Relaxed structures from a DFT study of an adatom of Ti on free-standing monolayer TiS3

They can include metastable forms and reference structures, such as a clean host or a free molecule. Learned potentials proposed many of the starting structures, and made any amorphous part.

A slab (S144Ti49, net moment 4 μB), relaxed in r2SCAN+rVV10:
193
Lattice="20.407 0 0 0 20.027 0 0 0 22" pbc="T T F"
S 3.403 1.483 8.049
S 6.803 1.481 8.048
S 10.204 1.48 8.046
S 13.606 1.481 8.047
S 17.006 1.484 8.049
S 0.001 3.515 8.043
S 3.407 3.518 8.047
S 6.804 3.515 8.047
S 10.204 3.514 8.045
S 13.604 3.516 8.047
S 17.002 3.519 8.047
S 3.4 6.484 8.049
S 6.802 6.484 8.047
S 10.204 6.484 8.046
S 13.606 6.484 8.047
S 17.008 6.484 8.048
S 0 8.519 8.05
S 3.4 8.518 8.048
S 6.802 8.518 8.047
S 10.204 8.518 8.046
S 13.606 8.519 8.047
S 17.007 8.519 8.049
S 0.001 11.488 8.045
S 3.406 11.484 8.049
S 6.804 11.487 8.048
S 10.204 11.488 8.046
S 13.605 11.487 8.048
S 17.003 11.484 8.049
S 6.802 13.522 8.049
S 10.204 13.522 8.047
S 13.606 13.522 8.048
S 10.205 16.497 8.048
S 10.205 18.532 8.047
S 0.001 1.48 8.056
S 0 6.484 8.05
S 0.001 13.524 8.059
S 3.402 13.519 8.051
S 17.006 13.519 8.05
S 0.001 16.495 8.101
S 3.416 16.494 8.062
S 6.802 16.497 8.058
S 13.608 16.497 8.059
S 16.993 16.495 8.061
S 0.002 18.535 8.1
S 3.417 18.534 8.061
S 6.801 18.532 8.059
S 13.608 18.532 8.058
S 16.993 18.534 8.06
Ti 1.708 2.505 9.544
Ti 5.108 2.501 9.549
Ti 8.506 2.497 9.548
Ti 11.902 2.497 9.547
Ti 15.3 2.501 9.55
Ti 18.7 2.505 9.544
Ti 1.702 7.501 9.55
Ti 5.103 7.501 9.548
Ti 8.504 7.501 9.547
Ti 11.904 7.501 9.547
Ti 15.305 7.501 9.548
Ti 18.706 7.501 9.55
Ti 1.708 12.498 9.546
Ti 8.506 12.505 9.548
Ti 11.902 12.505 9.548
Ti 18.701 12.498 9.546
Ti 1.753 17.515 9.541
Ti 18.657 17.515 9.54
Ti 5.108 12.501 9.551
Ti 15.301 12.501 9.551
Ti 5.124 17.514 9.569
Ti 8.512 17.514 9.552
Ti 11.898 17.514 9.552
Ti 15.285 17.515 9.568
S 15.297 -0.002 10.446
S 1.7 4.998 10.447
S 5.102 5 10.444
S 8.504 5 10.441
S 11.905 5 10.441
S 15.307 5 10.444
S 18.708 4.998 10.447
S 1.7 10.005 10.448
S 5.101 10.002 10.444
S 8.504 10.002 10.441
S 11.905 10.002 10.441
S 15.307 10.003 10.444
S 18.708 10.005 10.448
S 5.113 15.004 10.447
S 8.508 15.009 10.441
S 11.902 15.009 10.441
S 15.297 15.005 10.447
S 1.724 20.013 10.448
S 5.113 20.025 10.446
S 8.508 20.02 10.44
S 11.902 20.02 10.44
S 18.684 20.014 10.448
S 1.724 15.018 10.452
S 18.686 15.018 10.451
S 0.001 2.505 11.311
S 3.402 2.498 11.32
S 6.804 2.501 11.317
S 10.204 2.5 11.315
S 13.604 2.501 11.317
S 17.007 2.498 11.32
S 0 7.501 11.316
S 3.403 7.501 11.316
S 6.803 7.501 11.315
S 10.204 7.501 11.314
S 13.605 7.501 11.315
S 17.005 7.501 11.316
S 0.001 12.497 11.313
S 3.402 12.504 11.321
S 6.804 12.501 11.318
S 10.204 12.502 11.316
S 13.604 12.502 11.318
S 17.007 12.505 11.321
S 0.001 17.522 11.339
S 3.392 17.515 11.348
S 6.807 17.515 11.327
S 10.205 17.515 11.322
S 13.602 17.515 11.327
S 17.017 17.515 11.347
Ti 0 0.024 12.154
Ti 6.818 0.005 12.214
Ti 10.204 -0.001 12.211
Ti 13.591 0.005 12.214
Ti 0.001 5.005 12.218
Ti 3.404 5.002 12.214
Ti 6.806 5.001 12.21
Ti 10.204 5 12.208
Ti 13.602 5.001 12.21
Ti 17.004 5.002 12.214
Ti 0.001 9.996 12.219
Ti 3.404 10 12.215
Ti 6.806 10.001 12.21
Ti 10.204 10.002 12.209
Ti 13.602 10.002 12.21
Ti 17.004 10 12.215
Ti 0.001 14.974 12.16
Ti 3.438 15.005 12.213
Ti 6.818 14.998 12.214
Ti 10.204 15.003 12.212
Ti 13.591 14.998 12.214
Ti 16.971 15.005 12.212
Ti 3.439 20.024 12.211
Ti 16.969 20.024 12.211
S 1.664 1.044 13.683
S 5.1 1.01 13.733
S 8.507 1.014 13.723
S 11.902 1.014 13.723
S 15.309 1.01 13.733
S 18.745 1.045 13.683
S 1.705 3.989 13.723
S 5.107 3.981 13.708
S 8.505 3.982 13.709
S 11.903 3.982 13.708
S 15.301 3.981 13.708
S 18.704 3.99 13.724
S 1.701 6.026 13.709
S 5.103 6.016 13.715
S 8.504 6.017 13.711
S 11.904 6.017 13.711
S 15.305 6.016 13.715
S 18.707 6.026 13.709
S 1.701 8.974 13.709
S 5.103 8.986 13.716
S 8.504 8.985 13.711
S 11.904 8.985 13.711
S 15.305 8.985 13.715
S 18.707 8.975 13.71
S 1.705 11.011 13.724
S 5.106 11.02 13.709
S 8.505 11.019 13.709
S 11.903 11.019 13.709
S 15.301 11.02 13.71
S 18.704 11.012 13.724
S 1.666 13.955 13.688
S 5.101 13.992 13.734
S 8.508 13.988 13.723
S 11.901 13.988 13.723
S 15.308 13.992 13.732
S 18.743 13.956 13.688
S 5.149 16.023 13.711
S 8.515 16.021 13.715
S 11.895 16.021 13.715
S 15.262 16.023 13.712
Ti 0.003 17.513 13.696
S 5.149 19.006 13.71
S 8.515 19.008 13.715
S 11.895 19.008 13.714
S 15.261 19.006 13.71
S 1.846 15.981 13.957
S 18.567 15.982 13.951
S 1.846 19.046 13.954
S 18.566 19.046 13.95

A slab (S144Ti49), relaxed in r2SCAN+rVV10:
193
Lattice="20.407 0 0 0 20.027 0 0 0 22" pbc="T T F"
S 0 3.529 7.646
S 0 1.494 7.68
S 3.426 1.495 7.7
S 16.98 1.494 7.7
S 3.441 3.53 7.719
S 16.966 3.53 7.719
S -0.001 6.494 7.708
S 3.409 6.493 7.711
S 6.81 6.477 7.74
S 10.203 6.476 7.749
S 13.596 6.477 7.74
S 16.997 6.493 7.711
S -0.001 8.528 7.7
S 3.414 8.527 7.715
S 6.814 8.512 7.734
S 10.203 8.51 7.747
S 13.591 8.512 7.734
S 16.992 8.527 7.715
S 0 11.495 7.703
S 3.414 11.493 7.722
S 6.813 11.498 7.743
S 13.594 11.498 7.743
S 16.994 11.493 7.722
S 0 13.529 7.733
S 3.404 13.527 7.728
S 6.809 13.533 7.744
S 13.599 13.533 7.744
S 17.003 13.527 7.728
S 0.001 16.504 7.678
S 3.428 16.491 7.74
S 16.98 16.491 7.74
S 0.001 18.537 7.732
S 3.419 18.525 7.737
S 16.989 18.525 7.737
S 6.809 1.461 7.778
S 10.203 1.462 7.784
S 13.598 1.46 7.778
S 6.817 3.495 7.769
S 10.204 3.496 7.785
S 13.59 3.495 7.769
S 10.204 11.498 7.753
S 10.204 13.533 7.752
S 6.812 16.508 7.779
S 10.204 16.506 7.789
S 13.597 16.508 7.78
S 6.805 18.542 7.788
S 10.204 18.54 7.79
S 13.603 18.542 7.788
Ti 1.708 2.53 9.172
Ti 18.699 2.53 9.172
Ti 1.702 7.511 9.205
Ti 5.102 7.504 9.226
Ti 8.503 7.496 9.247
Ti 11.903 7.496 9.247
Ti 15.304 7.504 9.226
Ti 18.704 7.511 9.205
Ti 1.701 12.498 9.219
Ti 5.102 12.509 9.234
Ti 15.305 12.509 9.234
Ti 18.706 12.498 9.219
Ti 1.706 17.494 9.212
Ti 18.702 17.494 9.213
Ti 5.097 2.493 9.256
Ti 8.502 2.481 9.283
Ti 11.905 2.48 9.283
Ti 15.31 2.493 9.256
Ti 8.503 12.514 9.252
Ti 11.904 12.514 9.252
Ti 5.099 17.512 9.272
Ti 8.503 17.52 9.288
Ti 11.906 17.52 9.288
Ti 15.309 17.512 9.272
S 1.756 0.019 10.077
S 18.652 0.018 10.078
S 1.704 5.011 10.097
S 5.103 4.996 10.138
S 15.304 4.996 10.138
S 18.703 5.011 10.097
S 1.701 10.004 10.11
S 5.105 10.006 10.124
S 8.504 10.004 10.138
S 11.902 10.004 10.138
S 15.301 10.005 10.124
S 18.706 10.004 10.11
S 1.697 15.007 10.125
S 18.711 15.007 10.126
S 8.503 4.989 10.157
S 11.903 4.989 10.157
S 5.101 15.012 10.151
S 8.504 15.017 10.163
S 11.904 15.017 10.163
S 15.307 15.012 10.151
S 5.054 20.022 10.197
S 8.491 20.016 10.192
S 11.916 20.015 10.192
S 15.354 20.022 10.197
S 0 2.538 10.887
S 0.001 17.474 10.934
S 3.378 2.505 10.993
S 6.786 2.485 11.037
S 10.204 2.483 11.049
S 13.621 2.485 11.037
S 17.029 2.505 10.993
S 0 7.511 10.962
S 3.401 7.507 10.978
S 6.796 7.5 11.004
S 10.203 7.498 11.014
S 13.61 7.5 11.004
S 17.005 7.507 10.978
S 0 12.491 10.975
S 3.4 12.503 10.987
S 6.797 12.508 11.011
S 10.204 12.509 11.019
S 13.61 12.508 11.011
S 17.007 12.503 10.987
S 3.381 17.501 11.015
S 6.788 17.517 11.047
S 13.62 17.517 11.047
S 17.027 17.501 11.015
S 10.204 17.517 11.055
Ti 0.001 0.022 11.643
Ti 0 5.028 11.887
Ti 3.373 5.006 11.895
Ti 6.789 5 11.911
Ti 10.203 4.998 11.923
Ti 13.617 5 11.911
Ti 17.034 5.006 11.895
Ti 0 9.998 11.89
Ti 3.389 10 11.888
Ti 6.796 10.004 11.898
Ti 10.203 10.004 11.905
Ti 13.61 10.004 11.898
Ti 17.017 10 11.888
Ti 0 14.973 11.921
Ti 3.374 15.002 11.916
Ti 6.791 15.005 11.921
Ti 10.204 15.006 11.93
Ti 13.617 15.005 11.921
Ti 17.034 15.002 11.916
Ti 6.772 20.012 11.946
Ti 13.636 20.012 11.946
Ti 3.337 20.016 11.996
Ti 10.204 20.012 11.956
Ti 17.072 20.015 11.996
S 1.567 1.323 13.257
S 18.842 1.323 13.256
S 1.702 6.095 13.326
S 18.704 6.095 13.326
S 1.707 13.897 13.343
S 18.702 13.896 13.343
S 1.562 18.663 13.256
S 18.846 18.663 13.257
S 5.049 1.013 13.447
S 8.484 1.007 13.441
S 11.925 1.007 13.441
S 15.36 1.013 13.447
S 1.663 4.009 13.411
S 5.078 3.987 13.399
S 8.493 3.987 13.42
S 11.913 3.987 13.42
S 15.328 3.987 13.399
S 18.743 4.009 13.411
S 5.086 6.02 13.4
S 8.496 6.02 13.413
S 11.911 6.02 13.413
S 15.32 6.02 13.4
S 1.698 8.968 13.378
S 5.095 8.985 13.392
S 8.499 8.985 13.4
S 11.907 8.985 13.4
S 15.312 8.985 13.392
S 18.709 8.968 13.378
S 1.697 11.022 13.384
S 5.092 11.019 13.39
S 8.498 11.019 13.403
S 11.908 11.019 13.403
S 15.314 11.019 13.39
S 18.709 11.022 13.384
S 5.09 13.987 13.417
S 8.498 13.984 13.422
S 11.91 13.984 13.422
S 15.318 13.987 13.417
S 1.671 15.985 13.443
S 5.086 16.021 13.411
S 8.497 16.018 13.428
S 11.911 16.018 13.428
S 15.322 16.021 13.411
S 18.737 15.984 13.444
S 5.036 19.001 13.465
S 8.48 18.999 13.452
S 11.927 18.999 13.452
S 15.371 19.001 13.466
Ti 0.001 19.988 14.354

A slab (S144Ti49, charge +1, net moment 1 μB), relaxed in r2SCAN+rVV10:
193
Lattice="20.407 0 0 0 20.027 0 0 0 22" pbc="T T F"
S 0.001 1.48 8.128
S 3.401 1.484 8.116
S 6.803 1.483 8.112
S 10.204 1.481 8.111
S 13.605 1.483 8.112
S 17.007 1.484 8.116
S 0.001 3.513 8.104
S 3.406 3.517 8.111
S 6.805 3.516 8.112
S 10.204 3.515 8.11
S 13.604 3.516 8.111
S 17.003 3.517 8.111
S 0.001 6.485 8.116
S 3.402 6.485 8.115
S 6.803 6.485 8.113
S 10.204 6.485 8.112
S 13.606 6.485 8.113
S 17.007 6.485 8.114
S 0 8.517 8.116
S 3.402 8.517 8.115
S 6.803 8.518 8.114
S 10.204 8.518 8.112
S 13.606 8.518 8.113
S 17.007 8.518 8.115
S 0 11.49 8.105
S 3.405 11.485 8.112
S 6.804 11.486 8.112
S 10.204 11.487 8.111
S 13.603 11.486 8.112
S 17.003 11.485 8.112
S 0 13.522 8.129
S 3.402 13.518 8.117
S 6.803 13.52 8.113
S 10.204 13.521 8.112
S 13.605 13.52 8.113
S 17.006 13.519 8.117
S 3.42 16.496 8.117
S 6.806 16.497 8.117
S 10.204 16.497 8.111
S 13.601 16.497 8.117
S 16.987 16.496 8.117
S 3.421 18.533 8.116
S 6.807 18.532 8.117
S 10.204 18.532 8.11
S 13.602 18.532 8.117
S 16.987 18.534 8.117
S 0 16.497 8.166
S 0.001 18.533 8.165
Ti 1.711 2.512 9.611
Ti 5.112 2.505 9.612
Ti 8.508 2.5 9.611
Ti 11.901 2.5 9.611
Ti 15.297 2.505 9.612
Ti 18.698 2.512 9.611
Ti 1.703 7.501 9.614
Ti 5.105 7.501 9.613
Ti 8.505 7.501 9.612
Ti 11.903 7.501 9.612
Ti 15.303 7.501 9.613
Ti 18.705 7.501 9.614
Ti 1.71 12.49 9.612
Ti 5.111 12.497 9.613
Ti 8.507 12.502 9.611
Ti 11.9 12.502 9.611
Ti 15.296 12.497 9.613
Ti 18.697 12.491 9.612
Ti 1.765 17.515 9.597
Ti 5.133 17.515 9.625
Ti 8.514 17.515 9.613
Ti 11.894 17.515 9.613
Ti 15.274 17.515 9.625
Ti 18.643 17.516 9.597
S 1.702 4.997 10.513
S 5.103 4.998 10.511
S 8.504 4.999 10.507
S 11.904 4.999 10.507
S 15.306 4.998 10.511
S 18.706 4.997 10.513
S 1.702 10.005 10.513
S 5.102 10.004 10.511
S 8.504 10.003 10.508
S 11.904 10.004 10.508
S 15.306 10.004 10.511
S 18.706 10.005 10.513
S 1.717 15.024 10.53
S 5.11 15.005 10.509
S 8.505 15.01 10.504
S 11.902 15.01 10.504
S 15.298 15.005 10.509
S 18.691 15.024 10.53
S 1.717 20.005 10.529
S 5.11 20.024 10.508
S 8.505 20.019 10.503
S 11.903 20.019 10.503
S 15.298 20.025 10.508
S 18.691 20.005 10.529
S 0.001 2.517 11.37
S 3.407 2.495 11.384
S 6.807 2.497 11.383
S 10.204 2.496 11.382
S 13.602 2.497 11.383
S 17.001 2.495 11.384
S 0.001 7.501 11.381
S 3.403 7.501 11.383
S 6.804 7.501 11.382
S 10.204 7.501 11.382
S 13.604 7.501 11.382
S 17.005 7.501 11.383
S 0.001 12.485 11.372
S 3.406 12.507 11.385
S 6.806 12.505 11.384
S 10.204 12.506 11.383
S 13.601 12.505 11.384
S 17.001 12.507 11.385
S 0.001 17.517 11.389
S 3.406 17.515 11.402
S 6.808 17.515 11.392
S 10.204 17.515 11.388
S 13.599 17.515 11.392
S 17.001 17.515 11.402
Ti 0.001 0.098 12.239
Ti 0.001 14.899 12.237
Ti 3.461 0.004 12.275
Ti 6.829 0.004 12.281
Ti 10.204 -0.001 12.278
Ti 13.58 0.004 12.281
Ti 16.947 0.003 12.275
Ti 0.001 5.01 12.289
Ti 3.405 5.004 12.284
Ti 6.807 5.003 12.278
Ti 10.204 5.002 12.277
Ti 13.602 5.003 12.278
Ti 17.004 5.004 12.284
Ti 0 9.99 12.289
Ti 3.405 9.997 12.285
Ti 6.807 10 12.279
Ti 10.204 10.001 12.278
Ti 13.601 10 12.279
Ti 17.003 9.997 12.285
Ti 3.461 14.998 12.276
Ti 6.828 14.998 12.281
Ti 10.204 15.004 12.279
Ti 13.579 14.999 12.282
Ti 16.947 14.998 12.276
Ti 0 17.515 13.672
S 5.111 1.015 13.792
S 8.509 1.014 13.786
S 11.898 1.014 13.786
S 15.297 1.015 13.791
S 1.673 1.062 13.767
S 18.735 1.062 13.767
S 1.703 3.986 13.786
S 5.106 3.984 13.776
S 8.505 3.984 13.776
S 11.904 3.984 13.776
S 15.303 3.984 13.777
S 18.705 3.986 13.785
S 1.702 6.028 13.777
S 5.105 6.017 13.782
S 8.505 6.017 13.778
S 11.903 6.017 13.778
S 15.304 6.017 13.782
S 18.706 6.028 13.777
S 1.702 8.974 13.778
S 5.105 8.984 13.782
S 8.505 8.985 13.779
S 11.903 8.985 13.779
S 15.303 8.984 13.782
S 18.706 8.974 13.778
S 1.703 11.015 13.785
S 5.105 11.017 13.778
S 8.504 11.018 13.777
S 11.903 11.018 13.777
S 15.303 11.017 13.778
S 18.705 11.015 13.786
S 1.673 13.939 13.769
S 18.734 13.939 13.769
S 5.112 13.986 13.791
S 8.509 13.988 13.786
S 11.898 13.988 13.786
S 15.296 13.987 13.791
S 5.136 16.02 13.778
S 8.512 16.022 13.78
S 11.895 16.023 13.78
S 15.272 16.021 13.778
S 5.137 19.008 13.776
S 8.513 19.007 13.779
S 11.896 19.007 13.779
S 15.271 19.008 13.776
S 1.785 16.015 13.893
S 18.622 16.015 13.895
S 1.787 19.013 13.894
S 18.621 19.013 13.896

A slab (S144Ti49, charge +1, net moment 3 μB), relaxed in r2SCAN+rVV10:
193
Lattice="20.407 0 0 0 20.027 0 0 0 22" pbc="T T F"
S 0 1.481 8.079
S 3.404 1.485 8.071
S 6.804 1.483 8.069
S 10.204 1.481 8.068
S 13.604 1.482 8.069
S 17.004 1.484 8.072
S 0 3.514 8.071
S 3.405 3.518 8.072
S 6.803 3.516 8.068
S 10.204 3.515 8.066
S 13.604 3.516 8.069
S 17.002 3.518 8.072
S 0 6.485 8.076
S 3.4 6.485 8.073
S 6.802 6.485 8.07
S 10.204 6.484 8.069
S 13.606 6.484 8.07
S 17.007 6.484 8.073
S 0 8.517 8.076
S 3.4 8.518 8.073
S 6.801 8.518 8.07
S 10.204 8.517 8.069
S 13.606 8.517 8.07
S 17.007 8.517 8.074
S -0.001 11.488 8.071
S 3.405 11.483 8.072
S 6.803 11.486 8.068
S 10.203 11.486 8.066
S 13.603 11.485 8.069
S 17.002 11.483 8.073
S 0 13.521 8.08
S 3.403 13.517 8.071
S 6.803 13.519 8.069
S 10.203 13.52 8.068
S 13.603 13.519 8.069
S 17.004 13.517 8.072
S 0 16.496 8.13
S 3.411 16.496 8.086
S 6.8 16.497 8.075
S 10.203 16.497 8.064
S 13.607 16.497 8.076
S 16.995 16.495 8.086
S 0 18.533 8.131
S 3.411 18.533 8.085
S 6.8 18.532 8.075
S 10.203 18.531 8.064
S 13.607 18.531 8.075
S 16.995 18.532 8.085
Ti 1.71 2.507 9.567
Ti 5.111 2.504 9.57
Ti 8.507 2.5 9.567
Ti 11.9 2.499 9.567
Ti 15.296 2.503 9.57
Ti 18.697 2.506 9.568
Ti 1.702 7.501 9.573
Ti 5.104 7.501 9.57
Ti 8.504 7.501 9.568
Ti 11.903 7.501 9.568
Ti 15.303 7.5 9.57
Ti 18.705 7.5 9.573
Ti 1.71 12.495 9.568
Ti 5.111 12.498 9.57
Ti 8.507 12.502 9.567
Ti 11.9 12.502 9.567
Ti 15.295 12.498 9.57
Ti 18.697 12.495 9.568
Ti 1.753 17.515 9.572
Ti 5.127 17.515 9.586
Ti 8.512 17.514 9.567
Ti 11.895 17.514 9.567
Ti 15.279 17.514 9.586
Ti 18.654 17.514 9.571
S 1.7 4.995 10.473
S 5.102 4.999 10.468
S 8.503 4.999 10.464
S 11.904 4.999 10.464
S 15.305 4.998 10.468
S 18.707 4.994 10.473
S 1.7 10.007 10.473
S 5.102 10.003 10.468
S 8.503 10.003 10.464
S 11.904 10.002 10.464
S 15.305 10.003 10.468
S 18.706 10.007 10.474
S 1.718 15.014 10.478
S 5.107 15.006 10.465
S 8.504 15.01 10.458
S 11.902 15.009 10.458
S 15.299 15.005 10.465
S 18.689 15.015 10.479
S 1.719 20.015 10.478
S 5.108 20.023 10.465
S 8.505 20.019 10.458
S 11.902 20.019 10.458
S 15.299 20.023 10.465
S 18.688 20.014 10.479
S 0.001 2.502 11.334
S 3.406 2.494 11.344
S 6.806 2.498 11.34
S 10.203 2.497 11.338
S 13.601 2.497 11.34
S 17 2.493 11.344
S 0 7.501 11.342
S 3.403 7.501 11.341
S 6.803 7.501 11.339
S 10.204 7.501 11.338
S 13.603 7.5 11.339
S 17.004 7.5 11.342
S 0 12.499 11.335
S 3.406 12.508 11.344
S 6.806 12.504 11.34
S 10.203 12.505 11.338
S 13.6 12.504 11.341
S 17 12.507 11.345
S 6.809 17.514 11.347
S 10.203 17.514 11.341
S 13.597 17.514 11.347
S 0 17.516 11.377
S 3.4 17.514 11.37
S 17.007 17.514 11.371
Ti 0 0.034 12.165
Ti 3.461 0.003 12.233
Ti 6.829 0.008 12.236
Ti 10.203 0.001 12.233
Ti 13.578 0.008 12.236
Ti 16.946 0.002 12.233
Ti 0 5.009 12.246
Ti 3.407 5.005 12.241
Ti 6.807 5.003 12.235
Ti 10.204 5.001 12.234
Ti 13.6 5.002 12.235
Ti 17.001 5.004 12.241
Ti 0 9.992 12.246
Ti 3.406 9.997 12.241
Ti 6.807 9.999 12.235
Ti 10.203 10 12.234
Ti 13.599 9.999 12.235
Ti 17 9.997 12.242
Ti 0.001 14.968 12.166
Ti 3.461 14.998 12.233
Ti 6.829 14.994 12.236
Ti 10.203 15.001 12.233
Ti 13.577 14.994 12.236
Ti 16.945 14.999 12.233
S 8.507 1.015 13.744
S 11.899 1.015 13.745
S 18.753 1.049 13.7
S 1.654 1.051 13.701
S 1.705 3.993 13.748
S 5.107 3.984 13.732
S 8.505 3.984 13.733
S 11.902 3.983 13.732
S 15.299 3.983 13.733
S 18.702 3.99 13.747
S 1.702 6.028 13.735
S 5.104 6.017 13.74
S 8.505 6.017 13.735
S 11.903 6.017 13.736
S 15.304 6.016 13.741
S 18.706 6.025 13.737
S 1.701 8.975 13.737
S 5.104 8.985 13.74
S 8.504 8.984 13.736
S 11.903 8.984 13.735
S 15.303 8.984 13.74
S 18.705 8.973 13.735
S 1.705 11.01 13.747
S 5.107 11.018 13.733
S 8.504 11.018 13.733
S 11.902 11.017 13.733
S 15.299 11.017 13.734
S 18.753 13.95 13.698
S 1.653 13.951 13.701
S 8.507 13.987 13.744
S 11.899 13.986 13.744
S 5.153 16.022 13.728
S 8.515 16.021 13.732
S 11.89 16.021 13.732
S 15.253 16.021 13.728
Ti -0.001 17.514 13.742
S 5.153 19.007 13.728
S 8.516 19.008 13.732
S 11.891 19.007 13.732
S 15.253 19.007 13.728
S 5.101 1.014 13.754
S 15.306 1.013 13.755
S 18.702 11.008 13.75
S 5.101 13.989 13.755
S 15.307 13.988 13.754
S 1.839 15.981 13.932
S 18.568 15.979 13.936
S 1.838 19.048 13.932
S 18.567 19.047 13.936

A slab (S144Ti49, charge +2), relaxed in HSE06:
193
Lattice="20.373 0 0 0 20.0266 0 0 0 22" pbc="T T F"
S 0 1.489 8.149
S 3.394 1.494 8.134
S 6.791 1.494 8.126
S 10.186 1.492 8.124
S 13.582 1.493 8.126
S 16.978 1.494 8.134
S 0 3.511 8.134
S 3.397 3.516 8.135
S 6.791 3.516 8.128
S 10.187 3.515 8.124
S 13.582 3.516 8.127
S 16.977 3.517 8.134
S 0 6.49 8.141
S 3.394 6.49 8.137
S 6.789 6.49 8.132
S 10.187 6.49 8.129
S 13.584 6.49 8.132
S 16.98 6.49 8.138
S 0 8.512 8.142
S 3.394 8.512 8.138
S 6.789 8.512 8.132
S 10.187 8.512 8.13
S 13.584 8.512 8.132
S 16.98 8.512 8.138
S 0 11.491 8.135
S 3.396 11.485 8.135
S 6.791 11.485 8.128
S 10.187 11.487 8.124
S 13.582 11.485 8.128
S 16.977 11.485 8.136
S 0.001 13.513 8.15
S 3.394 13.508 8.134
S 6.791 13.508 8.127
S 10.187 13.51 8.124
S 13.583 13.508 8.126
S 16.979 13.508 8.134
S 3.41 16.501 8.137
S 6.792 16.502 8.13
S 10.186 16.502 8.122
S 13.58 16.502 8.131
S 16.962 16.501 8.138
S 3.412 18.527 8.137
S 6.793 18.526 8.131
S 10.187 18.526 8.122
S 13.581 18.526 8.13
S 16.963 18.527 8.137
S -0.001 16.502 8.192
S 0.001 18.527 8.191
Ti 1.708 2.515 9.619
Ti 5.105 2.51 9.614
Ti 8.494 2.506 9.609
Ti 11.879 2.506 9.609
Ti 15.269 2.511 9.614
Ti 18.665 2.515 9.619
Ti 1.7 7.501 9.623
Ti 5.097 7.501 9.618
Ti 8.491 7.501 9.613
Ti 11.883 7.501 9.613
Ti 15.277 7.501 9.618
Ti 18.673 7.501 9.623
Ti 1.708 12.487 9.62
Ti 5.104 12.491 9.614
Ti 8.494 12.496 9.609
Ti 11.88 12.496 9.609
Ti 15.269 12.491 9.614
Ti 18.665 12.487 9.62
Ti 1.761 17.514 9.609
Ti 5.127 17.514 9.625
Ti 8.501 17.514 9.61
Ti 11.873 17.514 9.61
Ti 15.246 17.514 9.625
Ti 18.612 17.515 9.609
S 1.698 4.993 10.526
S 5.094 4.997 10.519
S 8.49 4.998 10.513
S 11.884 4.998 10.513
S 15.28 4.997 10.519
S 18.675 4.993 10.526
S 1.698 10.009 10.527
S 5.094 10.005 10.519
S 8.49 10.003 10.513
S 11.884 10.003 10.513
S 15.28 10.005 10.519
S 18.675 10.009 10.527
S 1.714 15.028 10.54
S 5.102 15.005 10.508
S 8.491 15.01 10.501
S 11.882 15.01 10.501
S 15.271 15.005 10.508
S 18.66 15.028 10.54
S 1.714 20.002 10.54
S 5.102 20.023 10.508
S 8.491 20.018 10.5
S 11.882 20.018 10.5
S 15.27 20.023 10.508
S 18.659 20.001 10.54
S 0 2.504 11.371
S 3.405 2.488 11.381
S 6.798 2.495 11.375
S 10.187 2.494 11.372
S 13.575 2.495 11.375
S 16.968 2.489 11.381
S 0 7.501 11.383
S 3.398 7.501 11.382
S 6.793 7.501 11.377
S 10.187 7.501 11.375
S 13.58 7.501 11.377
S 16.975 7.501 11.382
S 0 12.498 11.372
S 3.405 12.513 11.382
S 6.798 12.507 11.375
S 10.187 12.508 11.372
S 13.575 12.507 11.375
S 16.968 12.513 11.381
S 0 17.515 11.386
S 3.409 17.514 11.395
S 6.802 17.514 11.38
S 10.187 17.514 11.374
S 13.571 17.514 11.38
S 16.964 17.514 11.394
Ti 0 0.083 12.232
Ti 0 14.92 12.235
Ti 3.47 0.002 12.264
Ti 6.826 0.008 12.269
Ti 10.187 0.003 12.266
Ti 13.548 0.008 12.269
Ti 16.903 0.002 12.264
Ti 0 5.012 12.292
Ti 3.402 5.006 12.285
Ti 6.797 5.005 12.276
Ti 10.187 5.004 12.273
Ti 13.576 5.005 12.276
Ti 16.971 5.006 12.285
Ti 0 9.989 12.292
Ti 3.402 9.995 12.285
Ti 6.797 9.997 12.276
Ti 10.187 9.998 12.274
Ti 13.576 9.997 12.276
Ti 16.971 9.995 12.285
Ti 3.47 14.999 12.265
Ti 6.825 14.994 12.27
Ti 10.187 14.999 12.266
Ti 13.548 14.994 12.27
Ti 16.904 14.999 12.265
S 1.661 1.037 13.743
S 18.709 1.037 13.743
S 1.661 13.963 13.744
S 18.712 13.963 13.743
S 15.235 16.014 13.75
Ti 0.001 17.515 13.682
S 5.14 19.014 13.749
S 15.235 19.014 13.749
S 5.098 1.011 13.765
S 8.494 1.012 13.76
S 11.878 1.012 13.76
S 15.273 1.011 13.764
S 1.702 3.993 13.772
S 5.099 3.991 13.761
S 8.491 3.991 13.758
S 11.882 3.991 13.758
S 15.274 3.991 13.761
S 18.672 3.993 13.772
S 1.701 6.019 13.767
S 5.098 6.013 13.766
S 8.491 6.014 13.76
S 11.882 6.014 13.76
S 15.275 6.014 13.766
S 18.673 6.019 13.767
S 1.701 8.981 13.766
S 5.098 8.988 13.766
S 8.491 8.988 13.76
S 11.882 8.988 13.76
S 15.275 8.988 13.765
S 18.673 8.981 13.766
S 1.702 11.007 13.773
S 5.099 11.01 13.762
S 8.491 11.011 13.758
S 11.882 11.011 13.758
S 15.274 11.01 13.762
S 18.672 11.007 13.773
S 5.099 13.99 13.764
S 8.495 13.99 13.76
S 11.878 13.99 13.76
S 15.274 13.99 13.764
S 5.138 16.014 13.75
S 8.502 16.015 13.752
S 11.872 16.015 13.752
S 8.502 19.014 13.752
S 11.872 19.014 13.752
S 1.796 16.015 13.877
S 18.578 16.015 13.878
S 1.797 19.012 13.876
S 18.577 19.012 13.877
